formula	space group	system	method	remark	result
TiZrO$_{4}$	Pmc2$_{1}$	Cl$_{\mathrm{O}}$ center (next to 1 Ti and 2 Zr), 1 of 16 replaced	GGA-PBEsol	-	net spin magnetisation per cell 1 Bohr magnetons; maximum site-projected spin moment 0.206 Bohr magnetons
LiCuAl10O16	P2/m	neutral F interstitial, 28-atom cell	r²SCAN	-	net spin magnetisation per cell 1 Bohr magnetons; maximum site-projected spin moment 0.689 Bohr magnetons
Cr$_{2}$MnO$_{4}$	I4$_{1}$md	S$_{\mathrm{O}}$ center (site 1 of 2), 1 of 16 replaced	revPBE	-	net spin magnetisation per cell 0.000 Bohr magnetons; maximum site-projected spin moment 3.771 Bohr magnetons
SnPS3	R-3	Ga substituting for Sn, 1 in 6	r²SCAN	-	net spin magnetisation per cell 1 Bohr magnetons; maximum site-projected spin moment 0.303 Bohr magnetons
InBiC₃N₆	R3c, no. 161	Bi-site Si, 1 in 4	PBE+D3	doubtful	net spin magnetisation per cell 0.124 Bohr magnetons; maximum site-projected spin moment 0.048 Bohr magnetons
HfSiC$_{2}$	P6$_{3}$mc	neutral H$_{\mathrm{i}}$ center, biaxially strained by +0.8% in the (0001) plane (ordered-cell indices), supercell of 32 atoms	GGA-PBE	doubtful	net spin magnetisation per cell 0.373 Bohr magnetons; maximum site-projected spin moment 0.030 Bohr magnetons
perovskite MgKF$_{3}$	-	neutral V$_{\mathrm{F}}$ center, 40 atoms/cell	GGA-PBEsol	-	net spin magnetisation per cell 1 Bohr magnetons; maximum site-projected spin moment 0.020 Bohr magnetons
SnSi$_{5}$Ge$_{6}$	P3m1	B$_{\mathrm{Si}}$ center (site 2 of 5), 1 of 20 replaced	GGA-PBE	doubtful	net spin magnetisation per cell 0.001 Bohr magnetons; maximum site-projected spin moment 0.000 Bohr magnetons
Al2NP	P3m1	Ge substituting for P, 1 in 9	PBEsol+D3(BJ)	doubtful	net spin magnetisation per cell 0.015 Bohr magnetons; maximum site-projected spin moment 0.001 Bohr magnetons
Ta$_{2}$O$_{5}$	Cmmm	N$_{\mathrm{O}}$ center (site 3 of 3), doped with 20% nitrogen and biaxially strained by +0.8% in the (001) plane	B3LYP+D3(BJ)-ATM	doubtful	net spin magnetisation per cell 0.500 Bohr magnetons; maximum site-projected spin moment 0.314 Bohr magnetons
MgH4ZnO4	-	neutral H vacancy (site 1 of 2) in a sheet, 20-atom cell	GGA-PBE	-	net spin magnetisation per cell 1 Bohr magnetons; maximum site-projected spin moment 0.485 Bohr magnetons
Co$_{4}$WNb	F-43m	Fe$_{\mathrm{W}}$ center, 1 of 4 replaced	GGA-PBEsol	doubtful	net spin magnetisation per cell 10.59 Bohr magnetons
zinc-blende GaP	F-43m	neutral Ga interstitial, 32-atom cell	GGA-PBE	doubtful	net spin magnetisation per cell 0.012 Bohr magnetons; maximum site-projected spin moment 0.000 Bohr magnetons
cubic BiLi$_{3}$	Fm-3m	neutral V$_{\mathrm{Bi}}$ center, 32 atoms/cell	WC	doubtful: the moment doesn't fit the electron count, so bands are partly filled on this k-mesh	net spin magnetisation per cell 0.556 Bohr magnetons; maximum site-projected spin moment 0.004 Bohr magnetons
Al$_{2}$PSb	Pmm2	Pb$_{\mathrm{Al}}$ center (next to 3 P and 1 Sb), 1 of 12 replaced	PBE0	doubtful	net spin magnetisation per cell 0.000 Bohr magnetons; maximum site-projected spin moment 0.000 Bohr magnetons
TaScBa$_{2}$O$_{6}$	Amm2	P$_{\mathrm{O}}$ center (next to 2 Ta), 16.7% P doping	RPBE	-	net spin magnetisation per cell 1 Bohr magnetons; maximum site-projected spin moment 0.323 Bohr magnetons
Pb2BrI3	P3m1	neutral Br-on-Pb antisite (next to 3 Br and 3 I), 24-atom cell	vdW-DF-cx	doubtful: the moment doesn't fit the electron count, so bands are partly filled on this k-mesh	net spin magnetisation per cell 0.809 Bohr magnetons; maximum site-projected spin moment 0.185 Bohr magnetons
AlBN₂	Cm, no. 8	B-site Zn (site 3 of 3), 16.7% Zn	LDA	doubtful	net spin magnetisation per cell 0.308 Bohr magnetons; maximum site-projected spin moment 0.059 Bohr magnetons
NbFeO$_{4}$	Cmmm	N$_{\mathrm{O}}$ center (next to 1 Fe and 2 Nb), 1 of 24 replaced	GGA-PBE	doubtful	net spin magnetisation per cell 0.334 Bohr magnetons; maximum site-projected spin moment 3.704 Bohr magnetons
Ba2LaTaO6	R-3	neutral Ba vacancy, 40-atom cell	WC	-	net spin magnetisation per cell 1.999 Bohr magnetons; maximum site-projected spin moment 0.189 Bohr magnetons
alpha-Si3N4	P31c	S substituting for N (site 1 of 4), 1 in 16	GGA-PBE	-	net spin magnetisation per cell 1 Bohr magnetons; maximum site-projected spin moment 0.121 Bohr magnetons
hexagonal Na3Sb	P63/mmc	Cd substituting for Na (9-fold site), 1 in 18	WC	doubtful	net spin magnetisation per cell 0.000 Bohr magnetons; maximum site-projected spin moment 0.000 Bohr magnetons
Zr3SiO8	Cmmm	Sb substituting for Zr (site 2 of 2), 1 in 6	HSE	doubtful	net spin magnetisation per cell 0.000 Bohr magnetons; maximum site-projected spin moment 0.000 Bohr magnetons
GeSi$_{5}$N$_{8}$	Pm	neutral V$_{\mathrm{N}}$ center (site 1 of 8), 28 atoms/cell	GGA-PBEsol	-	net spin magnetisation per cell 1 Bohr magnetons; maximum site-projected spin moment 0.064 Bohr magnetons